Simulation summary

We ran BEEF-vdW on rescaled rev-vdW-DF2 geometries on interstitial oxygen just below the Ni/Si-terminated (010) surface of NiSi (axes b < a < c, the most weakly bound atom of an adsorbed layer of 10.4 O atoms/nm² (6 per cell), with the others left on the surface, most stable site 2.15 to 4.3 Å deep) (remark: the same calculation in rev-vdW-DF2 missed its lab check on pure metals) and found that its energy relative to O on the surface is 3.21 eV.
We ran LDA on BaTiO3 (perovskite, 8 f.u. cell, 1 Nb in place of Ti, 1 N in place of O) (lowest arrangement found, stress-free, space group Cm, pseudocubic axes a ≤ b ≤ c, single domain at 0 K and fixed strain) (remark: the same calculation in r2SCAN+rVV10 missed its lab check; the cell is polar, so this may be a frozen ferroelectric's response) and found that its mean static permittivity is 72.8, its static permittivity along a is 88.7, its static permittivity along b is 88.7 and its static permittivity along c is 41.0.